Simulation summary

* HfWNb2N4 [P2/m]: DFT-LDA formation energy -1.33 eV/atom